Relaxed structures from a DFT study of the reaction Ge-Se + H2 → Ge-H + H-Se of one molecule with one Ge-Se bond in amorphous GeSe

They can include metastable forms, forms that only their symmetry keeps from distorting, and reference structures, such as a clean host or a free molecule. Many lattices were held, and may come from another functional. Learned potentials proposed many of the starting structures, and made any amorphous part.

A cell of the film with the gas or its products, at a minimum along the reaction's path (52 Ge, 2 H and 52 Se atoms), relaxed in r2SCAN+rVV10:
106
Lattice="14.1155 0.3093 -0.1191 0.3107 13.9028 0.3472 -0.1155 0.3459 13.9422" pbc="T T T"
Se 10.906 13.749 0.367
Ge 12.925 8.258 0.494
Ge 9.532 7.168 0.648
Ge 10.961 2.12 0.721
Se 4.185 5.168 0.862
Se 0.418 10.838 0.85
Se 6.73 0.747 1.031
Se 11.657 6.197 0.952
Ge 5.41 11.543 1.41
Ge 13.256 2.161 1.607
Se 0.824 7.174 1.663
Ge 7.266 3.642 1.859
Se 7.636 6.151 1.874
Se 9.404 9.233 1.856
Ge 3.861 9.678 2.074
Se 0.191 3.901 2.177
Ge 1.832 13.369 2.211
Ge 11.698 9.48 2.314
Se 2.893 1.59 2.368
Ge 1.439 9.354 2.447
Ge 9.737 12.67 2.374
Ge 9.474 2.692 2.542
Ge 6.844 12.851 3.097
Se 4.779 7.785 3.232
Se 11.838 11.655 3.238
Se 13.566 0.724 3.508
Ge 5.503 3.075 3.557
Ge 4.739 0.615 3.699
Se 9.678 0.656 3.738
Se 10.599 4.339 3.816
Se 3.245 11.929 3.902
Se 3.777 4.566 4.331
Se 12.445 8.151 4.31
Ge 2.331 2.648 4.548
Se 7.399 10.058 4.636
Ge 0.45 9.101 4.735
Ge 13.934 2.66 5.047
Se 7.203 3.582 5.164
Ge 5.53 8.666 5.3
Ge 11.323 2.915 5.669
Se 9.078 7.112 5.773
Se 1.937 7.62 5.824
Ge 10.704 9.372 5.836
Se 14.119 11.376 5.844
Ge 7.669 1.048 5.928
Se 3.82 1.208 5.994
Ge 2.287 11.759 6.052
Ge 6.7 6.901 6.646
Ge 3.964 10.059 6.739
Ge 7.615 10.856 6.855
Se 0.053 0.554 7.004
Ge 5.895 4.517 7.038
Se 12.097 4.971 7.037
Se 9.373 12.496 7.106
Se 9.491 2.239 7.34
Se 5.516 11.849 7.328
Se 2.286 4.847 7.651
Ge 9.979 5.989 7.719
Ge 2.71 13.595 7.765
Ge 0.733 6.795 7.918
Se 12.027 9.06 7.916
Ge 8.277 4.221 8.022
Se 6.419 0.705 8.255
Ge 8.25 9.331 8.718
Se 6.396 7.808 8.89
Ge 13.818 1.88 9.117
Ge 3.177 9.758 9.131
Ge 10.314 7.97 9.164
Ge 8.422 13.056 9.274
Ge 12.192 3.876 9.427
Se 1.036 10.979 9.518
Ge 5.465 2.751 9.751
Ge 1.913 4.16 9.859
Ge 11.893 12.412 9.973
Se 1.943 1.834 10.108
Se 2.295 7.733 10.106
Se 7.653 4.114 10.375
Se 13.897 5.336 10.454
Se 8.164 10.986 10.463
Se 10.048 14.163 10.594
Se 4.468 11.114 10.671
Se 13.549 14.015 10.963
Se 3.865 4.71 11.2
Ge 0.653 9.2 11.26
Ge 2.353 12.509 11.257
Se 5.512 0.875 11.369
Ge 10.94 7.001 11.398
Ge 12.422 9.037 11.908
Ge 8.595 2.759 12.184
Se 11.873 11.327 12.219
Se 8.814 7.841 12.333
Ge 5.507 9.386 12.265
H 1.144 6.619 12.422
Se 10.693 3.786 12.69
Ge 8.566 14.097 12.847
Ge 1.795 10.655 12.934
H 1.343 6.922 13.082
Ge 3.183 3.791 13.404
Se 6.74 3.932 13.424
Ge 4.626 1.534 13.508
Ge 0.588 3.93 13.624
Ge 6.062 6.432 13.62
Se 0.199 1.451 13.726
Se 3.44 9.02 13.704
Se 6.753 10.911 13.784
Se 3.66 13.288 14.164

A cell of the film with the gas or its products, at a minimum along the reaction's path (52 Ge, 2 H and 52 Se atoms), relaxed in r2SCAN+rVV10:
106
Lattice="14.1155 0.3093 -0.1191 0.3107 13.9028 0.3472 -0.1155 0.3459 13.9422" pbc="T T T"
Se 10.913 13.839 0.454
Ge 12.814 8.278 0.565
Ge 9.497 7.128 0.671
Ge 10.916 2.208 0.822
Se 4.153 5.208 0.893
Se 0.422 10.898 0.932
Se 11.627 6.196 1.039
Se 6.656 0.771 1.072
Se 0.855 7.194 1.343
Ge 5.367 11.586 1.388
Ge 13.213 2.259 1.714
Se 9.371 9.23 1.819
Ge 7.201 3.643 1.915
Se 7.615 6.144 1.931
Ge 3.865 9.674 2.038
Ge 1.782 13.403 2.163
Se 2.877 1.601 2.375
Se 0.164 3.961 2.42
Ge 1.441 9.28 2.398
Ge 11.644 9.489 2.393
Ge 9.696 12.702 2.406
Ge 9.409 2.712 2.63
Ge 6.76 12.876 3.123
Se 4.851 7.824 3.218
Se 11.776 11.656 3.313
Se 13.52 0.698 3.522
Ge 5.447 3.088 3.624
Ge 4.682 0.641 3.76
Se 9.622 0.665 3.8
Se 3.161 11.921 3.807
Se 10.576 4.329 3.908
Se 12.423 8.099 4.331
Se 3.735 4.584 4.365
Ge 2.211 2.693 4.506
Se 7.542 10.075 4.614
Ge 0.485 8.954 4.717
Ge 13.864 2.529 5.18
Se 7.15 3.601 5.22
Ge 5.648 8.707 5.272
Se 1.976 7.387 5.7
Ge 11.28 2.899 5.762
Se 9.199 7.076 5.79
Se 14.177 11.215 5.858
Ge 7.621 1.07 5.965
Se 3.714 1.212 6.02
Ge 10.802 9.332 5.966
Ge 2.304 11.718 5.991
Ge 6.817 6.933 6.609
Ge 4.077 10.124 6.687
Ge 7.713 10.918 6.818
Se -0.027 0.371 7.085
Ge 5.882 4.611 7.082
Se 9.428 12.594 7.131
Se 12.113 4.887 7.181
Se 5.597 11.929 7.217
Se 9.424 2.261 7.395
Se 2.118 4.52 7.643
Ge 10.013 5.983 7.799
Ge 2.677 13.509 7.761
Se 12.223 8.88 7.933
Ge 1.098 6.761 7.972
Ge 8.251 4.269 8.081
Se 6.381 0.71 8.301
Ge 8.42 9.417 8.661
Se 6.639 7.835 8.849
Ge 3.38 9.713 9.088
Ge 13.77 1.675 9.23
Ge 10.417 7.99 9.198
Ge 8.425 13.102 9.291
Ge 12.146 3.719 9.566
Se 3.421 7.384 9.632
Se 1.026 10.405 9.558
Ge 5.457 2.743 9.779
Ge 1.821 3.948 9.911
Se 1.918 1.623 10.16
Ge 11.7 12.282 10.251
Se 7.605 4.137 10.428
Se 8.178 11.014 10.439
Se 13.878 5.148 10.607
Se 4.505 11.168 10.616
Se 10.031 14.227 10.636
H 2.381 7.485 10.696
Ge 2.148 12.326 11.054
Se 13.543 13.787 11.095
Se 3.753 4.597 11.239
Se 5.522 0.891 11.416
H 0.978 7.702 11.389
Ge 10.97 7.076 11.456
Ge 0.392 9.129 11.616
Ge 12.152 9.211 12.122
Ge 5.562 9.483 12.228
Ge 8.547 2.8 12.26
Se 8.748 7.708 12.348
Se 11.354 11.393 12.528
Se 10.608 3.877 12.795
Ge 8.573 14.134 12.909
Ge 1.717 10.664 12.971
Ge 4.563 1.534 13.533
Ge 3.121 3.791 13.5
Se 6.673 3.953 13.476
Se 3.473 9.075 13.629
Se 0.091 1.694 13.747
Ge 6.04 6.459 13.672
Ge 0.574 4.158 13.829
Se 6.759 11.034 13.761
Se 3.597 13.298 14.126

A cell of the film after the reaction (52 Ge, 2 H and 52 Se atoms), relaxed in r2SCAN+rVV10:
106
Lattice="14.1155 0.3093 -0.1191 0.3107 13.9028 0.3472 -0.1155 0.3459 13.9422" pbc="T T T"
Se 10.98 13.882 0.49
Ge 12.839 8.299 0.564
Ge 9.503 7.107 0.685
Ge 10.922 2.258 0.87
Se 4.178 5.161 0.899
Se 0.444 10.883 0.918
Se 11.655 6.209 1.031
Se 6.637 0.776 1.093
Se 0.875 7.201 1.355
Ge 5.361 11.605 1.415
Ge 13.219 2.312 1.784
Se 9.379 9.201 1.847
Ge 7.131 3.567 1.939
Se 7.625 6.105 1.926
Ge 3.89 9.657 2.023
Ge 1.766 13.424 2.145
Se 2.906 1.589 2.308
Ge 1.464 9.287 2.407
Ge 11.652 9.488 2.395
Ge 9.71 12.729 2.412
Se 0.228 4.014 2.482
Ge 9.378 2.722 2.662
Se 4.86 7.812 3.218
Ge 6.702 12.929 3.18
Se 11.777 11.653 3.319
Se 13.523 0.705 3.552
Ge 5.379 3.022 3.69
Se 9.669 0.675 3.825
Se 3.141 11.96 3.823
Ge 4.537 0.568 3.865
Se 10.574 4.347 3.924
Ge 2.003 2.873 4.236
Se 12.435 8.095 4.332
Se 3.739 4.606 4.368
Se 7.548 10.071 4.624
Ge 0.49 8.951 4.716
Se 7.13 3.578 5.229
Ge 13.858 2.404 5.349
Ge 5.66 8.694 5.27
Se 1.963 7.4 5.74
Ge 11.3 2.94 5.77
Se 9.207 7.082 5.813
Ge 7.631 1.053 5.941
Ge 10.794 9.345 5.945
Se 14.165 11.212 5.852
Se 3.584 1.228 6.044
Ge 2.29 11.716 6.006
Ge 6.824 6.928 6.629
Ge 4.075 10.115 6.664
Ge 7.707 10.914 6.829
Se 14.027 0.547 7.081
Ge 5.923 4.597 7.119
Se 9.443 12.573 7.137
Se 12.139 4.899 7.215
Se 5.587 11.928 7.203
Se 9.455 2.251 7.368
Se 2.158 4.541 7.658
Ge 10.035 6 7.823
Ge 2.693 13.478 7.794
Ge 0.944 6.698 7.945
Se 12.186 8.964 7.948
Ge 8.295 4.261 8.091
Se 6.405 0.694 8.284
Ge 8.4 9.422 8.687
H 4.117 6.986 8.832
Se 6.62 7.833 8.876
Ge 3.347 9.726 9.066
Ge 10.412 8.02 9.216
Ge 13.79 1.652 9.303
Ge 8.449 13.103 9.295
Ge 12.182 3.715 9.616
Se 1.026 10.504 9.558
Ge 5.489 2.703 9.778
Se 3.054 7.438 9.751
Ge 1.871 3.95 9.915
Se 1.96 1.623 10.168
Ge 11.753 12.314 10.307
Se 7.638 4.102 10.428
Se 8.187 11.027 10.461
Se 4.515 11.135 10.616
Se 10.055 14.247 10.638
Se 13.931 5.133 10.653
Ge 2.214 12.34 11.115
Se 3.815 4.596 11.222
Se 13.566 13.809 11.213
H 0.942 7.729 11.266
Se 5.577 0.859 11.423
Ge 10.993 7.111 11.466
Ge 0.405 9.146 11.57
Ge 12.173 9.249 12.126
Ge 8.586 2.796 12.279
Ge 5.595 9.48 12.258
Se 8.768 7.714 12.361
Se 11.336 11.408 12.566
Se 10.623 3.915 12.832
Ge 8.654 14.131 12.92
Ge 1.748 10.628 12.968
Ge 4.575 1.526 13.513
Ge 3.15 3.786 13.462
Se 6.697 3.931 13.473
Se 3.502 9.039 13.644
Ge 6.068 6.431 13.675
Se 0.078 1.72 13.806
Ge 0.598 4.167 13.803
Se 6.76 11.059 13.787
Se 3.592 13.3 14.12

A cell of the film with the gas or its products, at a minimum along the reaction's path (52 Ge, 2 H and 52 Se atoms), relaxed in r2SCAN+rVV10:
106
Lattice="14.0335 0.3894 -0.0384 0.3853 14.0946 -0.0545 -0.0326 -0.0548 14.224" pbc="T T T"
Ge 6.067 0.769 0.024
Ge 6.98 4.521 0.015
Ge 8.621 1.059 0.133
Se 0.413 7.671 0.106
Se 12.153 5.186 0.194
Ge 0.405 5.342 0.407
Ge 4.191 8.041 1.022
Ge 2.985 2.217 1.223
Se 8.834 5.848 1.163
Ge 4.311 11.914 1.221
Se 8.338 11.92 1.153
Se 6.602 8.325 1.516
Ge 10.454 11.087 1.922
Ge 6.429 10.706 2.106
Se 4.867 0.838 2.222
Se 12.936 1.689 2.156
Se 0.366 10.522 2.348
Se 8.208 2.011 2.477
Se 1.256 4.688 2.525
Se 4.955 4.722 2.511
Ge 0.611 8.18 2.481
Ge 9.402 4.071 2.58
Ge 1.249 1.322 2.998
Se 10.448 8.972 3.017
Ge 2.965 7.862 3.098
Ge 11.751 3.47 3.244
Se 11.334 12.823 3.254
Se 2.227 13.191 3.585
Ge 5.896 2.74 3.694
Ge 7.731 7.934 3.838
Se 3.611 10.031 3.827
Ge 13.306 5.34 3.859
Ge 3.86 5.927 4.327
Ge 13.029 11.39 4.255
Ge 13.337 7.779 4.419
Se 7.24 10.459 4.438
Se 8.543 4.865 4.674
Se 11.338 2.147 5.174
Ge 11.588 9.442 5.202
H 3.873 1.103 5.39
Ge 1.18 1.984 5.358
Se 5.697 7.142 5.435
Ge 0.824 12.49 5.415
Ge 5.157 9.57 5.605
Se 6.982 14.175 5.592
Se 3.508 2.474 5.798
Se 0.178 4.11 5.993
Ge 9.432 3.191 6.115
Se 1.076 7.598 6.083
Ge 2.307 5.536 6.436
Ge 9.671 11.329 6.628
Se 2.199 11.016 6.696
Se 0.253 0.358 6.931
Ge 8.068 1.267 7.019
Se 10.423 13.869 7.014
Se 8.866 7.946 7.135
H 3.811 13.873 7.059
Ge 5.727 12.675 7.174
Se 6.517 4.824 7.842
Se 10.39 4.402 7.952
Ge 4.54 8.945 8.093
Ge 8.58 5.872 8.286
Se 13.282 10.749 8.301
Se 7.798 11.477 8.328
Ge 2.807 0.491 8.439
Ge 7.117 9.149 8.414
Ge 11.003 11.082 8.786
Ge 2.517 12.158 8.794
Ge 3.658 5.933 8.899
Ge 7.124 1.451 9.337
Se 0.531 3.398 9.316
Se 5.685 13.986 9.326
Ge 10.775 13.484 9.39
Se 3.847 3.612 9.777
Se 4.219 10.718 9.758
Ge 6.205 3.708 10.004
Ge 0.395 11.696 10.01
Se 1.581 6.83 10.216
Ge 13.001 14.071 10.233
Se 5.372 7.174 10.611
Ge 8.308 8.775 10.584
Ge 13.587 2.188 10.689
Se 8.839 6.312 10.675
Se 10.588 9.62 10.663
Se 8.78 0.538 10.79
Ge 0.299 5.017 11.075
Se 11.483 3.304 11.314
Ge 6.709 5.469 11.775
Ge 11.905 5.724 11.917
Ge 3.342 7.964 11.943
Ge 3.467 0.134 12.105
Se 0.568 10.634 12.112
Se 12.109 13.98 12.475
Ge 9.454 11.256 12.579
Se 7.75 9.402 12.741
Se 4.789 2.169 12.799
Se 8.543 3.04 13.025
Se 1.652 3.988 12.977
Ge 0.228 1.917 13.116
Se 5.541 12.719 13.286
Se 3.953 6.244 13.687
Ge 11.814 2.494 13.819
Ge 13.406 12.298 13.845
Se 1.732 0.251 14.067
Se 3.589 9.941 14.059
Se 11.46 10.476 14.058

A cell of the film after the reaction (52 Ge, 2 H and 52 Se atoms), relaxed in r2SCAN+rVV10:
106
Lattice="14.0335 0.3894 -0.0384 0.3853 14.0946 -0.0545 -0.0326 -0.0548 14.224" pbc="T T T"
Ge 6.064 0.765 0.019
Ge 6.976 4.526 0.009
Ge 8.618 1.061 0.123
Se 0.41 7.666 0.115
Se 12.153 5.182 0.189
Ge 0.405 5.336 0.409
Ge 4.185 8.042 1.025
Ge 2.977 2.204 1.221
Se 8.829 5.853 1.155
Ge 4.309 11.915 1.232
Se 8.341 11.919 1.159
Se 6.597 8.329 1.516
Ge 10.456 11.083 1.929
Se 12.926 1.689 2.148
Ge 6.429 10.708 2.11
Se 4.87 0.836 2.219
Se 0.356 10.511 2.354
Se 8.209 2.014 2.469
Se 1.255 4.679 2.526
Se 4.957 4.721 2.5
Ge 0.609 8.171 2.489
Ge 9.4 4.077 2.573
Ge 1.237 1.314 2.996
Se 10.451 8.966 3.022
Ge 2.964 7.855 3.104
Ge 11.745 3.472 3.238
Se 11.337 12.816 3.263
Se 2.214 13.183 3.582
Ge 5.906 2.741 3.68
Ge 7.727 7.935 3.839
Se 3.605 10.026 3.832
Ge 13.305 5.335 3.859
Ge 3.863 5.917 4.325
Ge 13.025 11.378 4.266
Ge 13.341 7.77 4.427
Se 7.236 10.461 4.442
Se 8.537 4.867 4.666
Se 11.329 2.147 5.164
Ge 11.584 9.43 5.21
H 3.839 1.102 5.311
Ge 1.164 1.977 5.357
Se 5.696 7.14 5.435
Ge 0.821 12.48 5.421
Ge 5.155 9.567 5.607
Se 6.982 14.189 5.591
Se 3.494 2.455 5.793
Se 0.169 4.103 5.995
Ge 9.43 3.197 6.109
Se 1.082 7.59 6.089
Ge 2.307 5.522 6.435
Ge 9.678 11.333 6.622
Se 2.209 11.021 6.705
Se 0.235 0.35 6.923
Ge 8.069 1.277 7.018
Se 10.423 13.877 7.009
Se 8.869 7.95 7.129
H 3.842 13.857 7.059
Ge 5.721 12.684 7.164
Se 6.52 4.827 7.842
Se 10.396 4.411 7.939
Ge 4.547 8.947 8.097
Ge 8.583 5.877 8.28
Se 13.289 10.761 8.29
Se 7.806 11.478 8.319
Ge 2.844 0.502 8.434
Ge 7.124 9.155 8.412
Ge 11.009 11.091 8.779
Ge 2.529 12.171 8.8
Ge 3.653 5.939 8.9
Ge 7.127 1.459 9.337
Se 0.537 3.398 9.314
Se 5.695 13.98 9.328
Ge 10.78 13.491 9.382
Se 3.851 3.618 9.778
Se 4.228 10.722 9.759
Ge 6.209 3.716 10.006
Ge 0.4 11.7 10.005
Se 1.581 6.834 10.223
Ge 13.005 14.073 10.231
Se 5.37 7.179 10.605
Ge 8.321 8.783 10.58
Ge 13.588 2.19 10.686
Se 8.845 6.318 10.669
Se 10.598 9.633 10.662
Se 8.783 0.54 10.786
Ge 0.305 5.015 11.077
Se 11.483 3.306 11.306
Ge 6.713 5.481 11.771
Ge 11.91 5.724 11.912
Ge 3.343 7.977 11.945
Ge 3.468 0.113 12.104
Se 0.555 10.621 12.101
Se 12.111 13.977 12.472
Ge 9.451 11.26 12.589
Se 7.759 9.393 12.741
Se 4.784 2.156 12.789
Se 8.54 3.043 13.02
Se 1.656 3.985 12.981
Ge 0.23 1.915 13.112
Se 5.544 12.708 13.294
Se 3.954 6.253 13.681
Ge 11.812 2.492 13.81
Ge 13.41 12.294 13.839
Se 1.728 0.241 14.061
Se 3.575 9.946 14.071
Se 11.458 10.477 14.061

A cell of the film after the gas was taken out (52 Ge and 52 Se atoms), relaxed in r2SCAN+rVV10:
104
Lattice="14.0335 0.3894 -0.0384 0.3853 14.0946 -0.0545 -0.0326 -0.0548 14.224" pbc="T T T"
Ge 6.1 0.759 0.019
Ge 6.998 4.576 0.017
Ge 8.653 1.095 0.117
Se 0.437 7.64 0.12
Se 12.172 5.169 0.237
Ge 0.426 5.318 0.43
Ge 4.209 8.017 1.006
Se 8.412 11.913 1.12
Se 8.863 5.876 1.169
Ge 4.349 11.911 1.208
Ge 3.021 2.215 1.285
Se 6.628 8.32 1.453
Ge 10.527 11.061 1.882
Ge 6.488 10.702 2.048
Se 4.92 0.807 2.229
Se 13.036 1.759 2.239
Se 0.376 10.443 2.321
Se 8.245 2.032 2.475
Se 1.299 4.672 2.537
Se 4.983 4.651 2.476
Ge 0.636 8.116 2.5
Ge 9.432 4.107 2.594
Se 10.523 8.937 2.972
Ge 1.35 1.35 3.134
Ge 3 7.798 3.092
Se 11.399 12.786 3.232
Ge 11.785 3.518 3.272
Se 2.112 13.131 3.439
Ge 5.963 2.689 3.692
Ge 7.788 7.925 3.762
Se 3.634 9.984 3.788
Ge 13.383 5.314 3.923
Ge 13.056 11.316 4.231
Ge 3.934 5.872 4.316
Se 7.292 10.454 4.373
Ge 13.409 7.74 4.481
Se 8.501 4.893 4.662
Se 11.318 2.204 5.184
Ge 11.611 9.403 5.189
Ge 0.796 12.438 5.333
Se 5.759 7.133 5.397
Ge 5.209 9.557 5.543
Se 7.158 14.2 5.525
Ge 1.257 1.778 5.555
Se 0.278 4.022 6.015
Ge 9.439 3.272 6.119
Se 1.192 7.523 6.098
Ge 2.405 5.412 6.429
Se 3.426 1.734 6.452
Se 2.305 11.121 6.622
Ge 9.712 11.44 6.59
Se 13.931 0.611 6.77
Ge 8.127 1.341 7.024
Ge 5.846 12.708 7.036
Se 10.479 13.96 7.049
Se 8.855 8.015 7.103
Se 10.398 4.501 7.937
Se 6.51 4.877 7.861
Ge 4.522 9.052 8.04
Se 13.341 10.859 8.224
Ge 8.571 5.953 8.27
Se 7.801 11.57 8.279
Ge 7.108 9.219 8.393
Ge 2.605 12.427 8.618
Ge 11.063 11.153 8.742
Ge 2.889 0.965 8.798
Ge 3.651 5.995 8.893
Se 5.653 14.121 9.163
Ge 7.153 1.551 9.328
Se 0.477 3.462 9.331
Ge 10.795 13.533 9.412
Se 4.241 10.871 9.632
Se 3.873 3.716 9.909
Ge 0.494 11.852 9.891
Ge 6.247 3.806 10.055
Se 1.575 6.867 10.228
Ge 13.013 14.127 10.246
Ge 8.358 8.861 10.543
Se 8.868 6.403 10.649
Se 5.412 7.283 10.594
Se 10.659 9.669 10.604
Ge 13.574 2.237 10.713
Se 8.695 0.466 10.793
Ge 0.299 5.065 11.115
Se 11.472 3.319 11.376
Ge 6.732 5.611 11.802
Ge 3.358 8.026 11.926
Ge 11.898 5.739 11.977
Se 0.727 10.764 11.988
Ge 3.47 0.132 12.131
Ge 9.572 11.304 12.549
Se 12.162 13.978 12.498
Se 7.831 9.487 12.708
Se 4.822 2.156 12.798
Se 8.535 3.078 13.022
Se 1.669 3.988 12.993
Ge 0.253 1.924 13.129
Se 5.567 12.713 13.268
Se 3.975 6.261 13.62
Ge 13.531 12.297 13.781
Ge 11.857 2.484 13.875
Se 11.54 10.466 14.013
Se 1.754 0.259 14.078
Se 3.573 9.933 14.08

A cell of the film with the gas or its products, at a minimum along the reaction's path (52 Ge, 2 H and 52 Se atoms), relaxed in r2SCAN+rVV10:
106
Lattice="14.0916 0.0484 0.2731 0.0524 14.2498 0.4409 0.2779 0.4466 14.1601" pbc="T T T"
Se 13.562 0.658 0.426
Se 2.866 1.618 0.409
Se 6.044 2.29 0.354
Se 10.5 6.542 0.506
Ge 0.756 6.485 0.801
Ge 3.294 6.82 0.826
Ge 0.691 2.548 0.86
Se 8.59 13.711 0.985
Ge 8.031 3.495 1.224
Se 2.109 10.838 1.388
Se 11.409 3.466 1.724
Ge 8.778 1.236 2.047
Ge 3.353 8.966 2.286
Ge 4.512 1.656 2.436
Ge 8.523 11.787 2.52
Se 4.527 13.429 2.739
Se 3.618 5.279 2.801
Ge 5.975 6.474 2.787
Se 5.541 9.881 2.802
Ge 13.157 6.654 2.934
Se 12.683 8.983 3
Ge 10.968 1.559 3.133
Se 0.535 2.735 3.228
Se 0.739 13.226 3.2
Se 8.883 8.074 3.389
Se 7.378 4.393 3.478
Ge 11.504 4.938 3.569
Ge 13.274 0.738 3.761
Ge 6.586 12.954 3.806
Se 7.351 0.918 4.024
Se 10.376 12.624 4.037
Ge 9.27 5.85 4.147
Se 2.334 8.553 4.519
Se 0.238 6.003 4.739
Ge 5.793 9.398 5.117
Se 3.158 0.861 5.237
Ge 3.228 6.213 5.194
Se 5.761 6.875 5.254
Ge 12.102 9.001 5.326
Se 10.358 2.168 5.359
Ge 8.296 9.334 5.383
Ge 12.802 3.979 5.51
Ge 1.39 13.389 5.488
Ge 10.335 10.77 5.571
Se 13.45 0.321 6.112
Se 13.864 10.478 6.094
Se 6.258 12.29 6.125
Ge 9.142 14.198 6.154
Ge 3.627 9.732 6.276
Ge 9.076 5.868 6.59
Ge 1.717 2.342 6.85
Ge 13.089 7.253 6.946
Ge 2.591 11.882 7.082
Se 11.399 5.358 7.226
Ge 4.424 13.583 7.178
Se 8.85 8.11 7.352
Se 3.754 3.65 7.778
Ge 7.611 4.188 7.827
Se 10.614 11.749 7.752
Se 7.348 0.795 7.862
Se 4.024 8.355 8.143
Ge 12.872 10.968 8.192
Ge 1.972 6.926 8.364
Se 1.662 0.576 8.665
Se 11.017 0.565 8.777
Ge 4.987 0.401 8.942
Ge 1.026 11.341 8.963
Se 13.585 3.711 9.195
Se 12.488 8.951 9.447
Ge 9.551 3.966 9.455
Se 6.629 5.811 9.506
Ge 0.822 8.886 9.518
Ge 8.782 0.588 9.667
Ge 11.556 2.648 9.807
Se 5.22 12.183 9.815
Ge 2.985 3.869 9.983
Ge 1.033 2.294 10.17
Ge 8.974 9.703 10.322
Se 10.393 5.92 10.564
Se 2.685 6.099 10.624
Ge 8.373 7.2 10.669
Se 8.431 2.544 11.201
Se 4.587 2.792 11.426
Ge 0.876 12.08 11.366
Se 8.832 12.94 11.518
Ge 6.615 4.289 11.554
Ge 6.603 12.08 11.688
Se 7.014 9.774 11.841
Ge 1.153 9.636 11.884
Se 12.944 13.272 12.111
Ge 13.652 1.23 12.205
Se 11.642 2.435 12.176
Se 3.505 9.576 12.303
Se 10.569 9.619 12.334
Se 2.562 13.396 12.365
Ge 12.076 7.572 12.573
Se 7.626 6.77 13.024
Ge 9.571 5.138 13.437
Ge 3.615 11.638 13.547
Se 0.704 4.888 13.604
Ge 4.325 4.105 13.694
Se 5.761 12.657 13.852
Se 13.932 8.8 14.027
Ge 8.885 8.819 14.062
H 5.742 8.729 14.244
H 6.108 9.317 14.53

A cell of the film after the reaction (52 Ge, 2 H and 52 Se atoms), relaxed in r2SCAN+rVV10:
106
Lattice="14.0916 0.0484 0.2731 0.0524 14.2498 0.4409 0.2779 0.4466 14.1601" pbc="T T T"
Se 13.581 0.564 0.429
Se 2.866 1.519 0.411
Se 6.055 2.25 0.404
Se 10.559 6.328 0.459
Ge 0.752 6.38 0.8
Ge 3.305 6.7 0.819
Ge 0.698 2.452 0.886
Se 8.829 13.551 0.991
Ge 8.078 3.393 1.274
Se 1.858 10.545 1.482
Se 11.385 3.376 1.773
Ge 8.827 1.114 2.047
Ge 3.257 8.784 2.325
Ge 4.522 1.485 2.429
Ge 8.59 11.624 2.517
Se 4.601 13.267 2.578
Se 5.487 9.681 2.694
Se 3.609 5.138 2.812
Ge 5.965 6.319 2.792
Ge 13.178 6.529 2.981
Se 12.664 8.851 3.05
Ge 10.985 1.453 3.165
Se 0.779 13.154 3.198
Se 0.533 2.658 3.251
Se 8.875 7.975 3.433
Se 7.406 4.263 3.527
Ge 11.495 4.841 3.622
Ge 6.606 12.799 3.737
Ge 13.298 0.647 3.771
Se 7.346 0.768 3.964
Se 10.413 12.468 4.043
Ge 9.263 5.756 4.206
Se 2.301 8.374 4.575
Se 0.223 5.88 4.802
Ge 5.764 9.282 5.04
Ge 3.238 6.04 5.22
Se 3.196 0.753 5.269
Se 5.752 6.763 5.258
Se 10.341 2.034 5.377
Ge 12.09 8.902 5.377
Ge 8.261 9.252 5.411
Ge 1.415 13.305 5.491
Ge 12.758 3.883 5.585
Ge 10.315 10.665 5.624
Se 13.829 10.429 6.098
Se 6.261 12.162 6.069
Ge 9.111 14.061 6.143
Ge 3.618 9.633 6.245
Ge 9.019 5.815 6.647
Se 13.526 14.475 6.559
Ge 1.745 2.248 6.871
Ge 13.066 7.166 7.001
Ge 2.586 11.775 7.077
Ge 4.452 13.439 7.183
Se 11.351 5.302 7.279
Se 8.777 8.054 7.409
Se 7.436 0.784 7.832
Se 3.777 3.563 7.788
Se 10.572 11.68 7.8
Ge 7.561 4.151 7.927
Se 4.022 8.324 8.155
Ge 12.852 10.925 8.205
Ge 1.98 6.857 8.334
Se 1.625 0.521 8.708
Se 11.143 0.729 8.718
Ge 1.028 11.244 8.974
Se 13.635 3.794 9.271
Se 12.434 8.892 9.426
Ge 5.203 14.436 9.378
Ge 9.524 4.012 9.537
Ge 0.763 8.786 9.487
Ge 8.929 0.605 9.625
Se 6.48 5.744 9.601
Se 5.606 11.99 9.764
Ge 11.591 2.766 9.861
Ge 2.997 3.834 9.983
Ge 1.048 2.276 10.186
Se 2.646 6.057 10.611
Se 10.159 6.075 10.592
Ge 8.623 9.755 10.63
Ge 8.064 7.23 10.845
Se 8.444 2.482 11.223
Se 4.571 2.741 11.425
Ge 0.92 11.939 11.402
Se 9.174 12.891 11.358
Ge 6.594 4.197 11.621
Ge 6.868 12.337 11.691
Ge 1.062 9.463 11.865
Se 13.021 13.223 12.098
Ge 13.679 1.197 12.211
Se 11.664 2.405 12.212
Se 10.519 9.485 12.35
Se 3.382 9.27 12.367
Ge 12.047 7.409 12.503
Se 7.015 10.127 12.549
Se 2.71 13.099 12.451
Se 5.947 14.041 13.013
Se 7.496 6.742 13.222
Ge 9.442 5.064 13.414
Se 0.702 4.776 13.617
Ge 4.307 4.025 13.724
Ge 3.467 11.241 13.708
H 7.171 14.058 13.881
Se 13.856 8.648 14.016
H 4.932 11.456 14.099
Ge 9.021 8.699 14.241
